Computed values

We ran r2SCAN+rVV10 + transition-state theory with a kT/h prefactor on a Ge dangling bond (backed by two Ge and one O) near the interface of GeO2 on Ge(001) (0.9 Å into the Ge from interface 1, total charge 0, reaction: among the atoms of Ge-Cl + H2O, a step that breaks Ge-Cl and O-H and forms Ge-O, Ge-Cl, Ge-O and O-H) (remark: one path at one site in one model; a more direct path may be much lower; may include a change elsewhere in the stack; more than one step, with one saddle converged; not checked against measurements) and found that its log10 of the zero-point-corrected forward rate per second (at 125 °C) is 5.7, its log10 of the zero-point-corrected forward rate per second (at 400 °C) is 8.9, its log10 of the zero-point-corrected reverse rate per second (at 125 °C) is 2.8 and its log10 of the zero-point-corrected reverse rate per second (at 400 °C) is 7.1. We ran RPBE + transition-state theory with a kT/h prefactor on a near-interface C dangling bond with three Si neighbours in SiO2 on the polar 4H-SiC surfaces (0.8 Å into the 4H-SiC from interface 2, the C face, (000-1), of 4H-SiC against SiO2, total charge 0, reaction: C-H + H2O → C-OH + H2) (remark: one path at one site in one model; not checked against measurements) and found that its log10 of the zero-point-corrected forward rate per second (at 125 °C) is -64.1, its log10 of the zero-point-corrected forward rate per second (at 400 °C) is -32.4, its log10 of the zero-point-corrected reverse rate per second (at 125 °C) is -37.3 and its log10 of the zero-point-corrected reverse rate per second (at 400 °C) is -16.6. We ran RPBE + transition-state theory with a kT/h prefactor on a regular bond between Si and O near the interface of nitrided SiO2/Si(001) (0.9 Å into the amorphous SiO2 from interface 1, total charge 0, reaction: among the atoms of Si-O + HF, a step that breaks F-H and forms Si-F and O-H) (remark: one path at one site in one model; a more direct path may be much lower; not checked against measurements) and found that its log10 of the zero-point-corrected forward rate per second (at 125 °C) is -10.1, its log10 of the zero-point-corrected forward rate per second (at 400 °C) is -0.5, its log10 of the zero-point-corrected reverse rate per second (at 125 °C) is 6.1 and its log10 of the zero-point-corrected reverse rate per second (at 400 °C) is 9.1.